Calculated properties

Within rVV10, Bi2Te3-type In2Te3 (space group R-3m) (+2.25% uniaxial strain along [11-20]) is found to have a D(E) averaged from about 0.2 eV below to about 0.2 eV above EF of 0.320 states/eV per atom, a ΔE vs. the undeformed cell of 2.313 meV/atom and a longitudinal stress in uniaxial tension (+) or compression (−) of 0.997 GPa.
UAsTe (space group P4/nmm) (+3% biaxial strain in the (001) plane) was studied in AM05+SOC, where its D(E) averaged from about 0.2 eV below to about 0.2 eV above EF equals 1.893 states/eV per atom, its largest atomic spin magnetic moment equals 1.625 μB and its magnitude of the largest atomic orbital magnetic moment equals 2.796 μB. Experimentally, unstrained UAsTe (UGeTe type, I4/mmm) has an ordered moment of 1.6 μB (for U).
tetragonal Ta4AlW5 (space group No. 123) (-1.2% biaxial strain in the (100) plane) was studied in r2SCAN+SOC, where its D(E) averaged from about 0.2 eV below to about 0.2 eV above EF equals 0.649 states/eV per atom.
Ag4CuAl5 (space group P4/mmm) (on the lattice of Rh4CuAl5) was studied in rSCAN, where its D(E) averaged from about 0.2 eV below to about 0.2 eV above EF equals 0.283 states/eV per atom.
Within LDA, monoclinic Nb2TaSiGe5 (space group No. 5) (+2.4% biaxial strain in the (001) plane, other dimensions held) is found to have a D(E) averaged from about 0.2 eV below to about 0.2 eV above EF of 0.393 states/eV per atom.
tetragonal Pt5Ag (space group No. 123) (+0.8% biaxial strain in the (100) plane) was studied in PBEsol, where its D(E) averaged from about 0.2 eV below to about 0.2 eV above EF equals 1.431 states/eV per atom, its ΔE vs. the undeformed cell equals 2.162 meV/atom and its mean biaxial stress (tension positive) equals 2.818 GPa.
Within WC, Zr2CoNiPb2 (space group P-4m2) is found to have a D(E) averaged from about 0.2 eV below to about 0.2 eV above EF of 1.026 states/eV per atom, a spin polarization near EF of -38.08 % and a largest atomic spin magnetic moment of 0.534 μB.
monoclinic Zn3Sb2 (space group No. 12) (+2.4% biaxial strain in the (010) plane, other dimensions held) was studied in PBEsol (remark: doubtful: the average over energy may be far from the value at the Fermi level itself, and can even change the other way), where its D(E) averaged from about 0.2 eV below to about 0.2 eV above EF equals 0.040 states/eV per atom.
Within SCAN, trigonal TaMo2Se2Te4 (space group No. 156) is found to have a D(E) averaged from about 0.2 eV below to about 0.2 eV above EF of 0.456 states/eV per atom.
trigonal In2CoAu3Sn3 (space group No. 156) (on the lattice of In2AgAu3Sn3) was studied in r2SCAN+rVV10, where its D(E) averaged from about 0.2 eV below to about 0.2 eV above EF equals 0.490 states/eV per atom and its largest atomic spin magnetic moment equals 2.214 μB.
monoclinic CoPd2NiSi4 (space group No. 6) was studied in AM05, where its D(E) averaged from about 0.2 eV below to about 0.2 eV above EF equals 0.269 states/eV per atom.
Within r2SCAN, monoclinic TaPtS4 (space group No. 10) is found to have a D(E) averaged from about 0.2 eV below to about 0.2 eV above EF of 0.549 states/eV per atom.